At the SevenNet-0 (machine-learned potential) level, InAlPAs [P3m1] shows an elastic stiffness c44 of 24.06 GPa, a Poisson's ratio (Voigt–Reuss–Hill average) of 0.322, a longitudinal sound speed in the polycrystalline material of 4.924 km/s, a shear sound speed (polycrystalline) of 2.524 km/s and a Debye temperature Θ_D from the average sound velocity of 288.6 K.
According to WC, the (101̄0) face of wurtzite CdSe (3.8 Å thin film) (remark: doubtful: it includes the strain energy of another functional's geometry) has a surface energy γ of 0.34 J/m².
According to DFT-r2SCAN, a neutral Ge-on-Sn antisite in Sn2GeSiO8 [C2/m] (36-atom cell) has an average outward breathing displacement of the defect's nearest neighbours of -0.114 Å and a largest host-atom relaxation distance of 0.131 Å.
At the r2SCAN+D3(BJ) level, monoclinic Ge₃Si₃P₄As₂ [No. 8] (remark: doubtful: it includes the strain energy of another functional's geometry) shows a formation enthalpy of -0.07 eV atom⁻¹.
According to HSE06@PBE, a two-dimensional (2D) nanosheet of PbSnS₂ has a calculated band-gap energy of 1.98 eV.
At the DFT-PBE level, a molybdenum substitutional on titanium in orthorhombic TiTaSi₄ [No. 22] (1 of 6 replaced) shows a unit-cell edge length a of 4.790 Å, a b of 8.342 Å, a cell length c of 8.640 Å, a mean dopant–neighbour distance over the 14 closest atoms of 2.857 Å and a change in average atomic volume of -0.310 %.
At the revTPSS level, the (10-10) surface of SnSi3 [P-3m1] (10.5 Å film, hydrogen-capped) shows an IP of 4.31 eV.
At the DFT (LDA) level, the (010) face of monoclinic ordered Cd₀.₇₅Hg₀.₂₅Te [No. 8] (9.2 Å thin film) shows an IP of 5.44 eV.
At the PET-OMat-S+D3(BJ) (machine-learned potential) level, BiSbSeTe2 [P2/m] shows a volume per atom of 30.7 Å3/atom.
According to B3LYP, a neutral oxygen vacancy defect (next to 2 Al) in rhombohedral ScAlO₃ [No. 155] (calculated in a cell of 40 atoms) (remark: doubtful) has a calculated largest gap near E_F of 3.259 eV.
According to SCAN, a nitrogen substitutional on carbon in cubic Si₄GeC₃ [No. 215] (1 of 12 replaced) has a DOS within ~0.4 eV of E_F of 0.056 states/eV per atom.
At the DFT-r2SCAN level, cubic Cu₃S₄ [No. 227] shows a DOS within ~0.4 eV of E_F of 0.785 states/eV per atom.
At the DFT-PBEsol level, the (101̄0) face of trigonal PdCo₂Si₆ [No. 164] (13.1 Å thin film) shows a DOS within ~0.2 eV of E_F of 0.364 states/eV per atom.
According to DFT-r2SCAN, the neutral nitrogen self-interstitial in ε-Ti₂N [No. 136] (calculated in a cell of 24 atoms) has a DOS within ~0.4 eV of E_F of 0.435 states/eV per atom.
At the DFT (LDA) level, the (112̄0) face of rhombohedral LaCo₂Ge [No. 166] (6.1 Å thin film) shows a work function Φ of 3.75 eV.
According to MACE-MPA-0+D3(BJ) (machine-learned potential), In5As3Sb2 [R3m] has a formation enthalpy of -0.10 eV atom⁻¹.
According to DFT-PBEsol, the (110) face of tetragonal VAu₄ [No. 87] (13.6 Å thin film) has a net magnetic moment μ of 0.45 μB/atom.
According to PBE+D4, the (001) surface of KNaTe [Pnma] (4.7 Å film) has an IP of 3.22 eV.
According to PW91, the (001) face of pseudobrookite MgTi₂O₅ (10.0 Å thin film) has an electron affinity of 3.87 eV.
According to BLYP, BiSb3Sn4O14 [R-3m] has a hole conductivity effective mass (directional harmonic mean) of 3.077 m_e.
According to DFT-HSE06, the (100) surface of AgCuIn2S4 [I-4] (8.4 Å film) has an electron affinity of 4.03 eV.
According to DFT-r2SCAN, a nickel substitutional on gold (site 2 of 2) in orthorhombic Au₃Ag₃Sn₂ [No. 38] (1 of 12 replaced) (remark: doubtful: it includes the strain energy of another functional's geometry) has a substitution energy E_sub of 0.39 eV.
At the DFT-PBEsol level, trigonal TiW₃Al₂C₂ [No. 156] (remark: without LO-TO splitting) shows a highest optical phonon frequency at Γ of 709 cm^-1.
At the WC level, the (111) surface of vacancy-ordered double perovskite Rb2SnBr6 [Fm-3m] (6.1 Å film) shows a calculated band-gap energy of 1.70 eV.